According to HSE06 hybrid DFT, substitutional gallium on the silicon site paired with silicon on the carbon site in 4H-carborundum (4H polytype, charge 0, spin 1/2, on the hexagonal site of Si and the quasi-cubic site of C, about Cs symmetry, nucleus: Si with 3 C at 1.87 to 1.88 Å and 1 Si at 2.15 Å, 2.15 Å from the atom with the most spin, mean of 2 alike) has a spin density integrated over the atom's Voronoi cell of 0.021 electrons, a site-projected net spin of p character (PAW sphere) of 0.005 electrons and an integrated d spin density inside the atomic PAW sphere of 0.005 electrons.
According to DD-PBE0 on HSE06 geometries, substitutional technetium on the zirconium site in monoclinic zirconium(IV) oxide (No. 14) (charge +1, spin 1, about C1 symmetry, nucleus: Zr with 7 O at 2.04 to 2.28 Å, 3.43 Å from the atom with the most spin) has a spin density integrated over the atom's Voronoi cell of 0.004 electrons.
At the PBEsol on HSE06 geometries level, Ti on Hf's site next to interstitial H in HfZrO4 (Pc) (polar orthorhombic phase, Hf and Zr in alternate (001) planes, charge -2, spin 1/2, about C1 symmetry, nucleus: Hf with 1 H at 1.98 Å and 7 O at 2.06 to 2.49 Å, 3.61 Å from the atom with the most spin) shows a spin density integrated over the atom's Voronoi cell of 0.003 electrons.
According to DD-PBE0 on HSE06 geometries, substitutional nitrogen on the oxygen site paired with substitutional niobium on the hafnium site in m-hafnium(IV) oxide (charge +1, spin 1/2, on the O site with 3 Hf at a mean 2.08 Å, about C1 symmetry, nucleus: Nb with 6 O at 1.92 to 2.20 Å and 1 N at 2.01 Å, part of the defect, 2.01 Å from the atom with the most spin) (remark: this charge is never the stable one) has a spin density integrated over the atom's Voronoi cell of -0.021 electrons.
According to DD-PBE0 on HSE06 geometries, Bi on Si's site next to interstitial Si in diamond cubic Si (Fd-3m) (charge 0, spin 1/2, about Cs symmetry, nucleus: Si with 4 Si at 2.32 to 2.37 Å, 5.11 Å from the atom with the most spin, mean of 2 alike) has a spin density integrated over the atom's Voronoi cell of 0.025 electrons.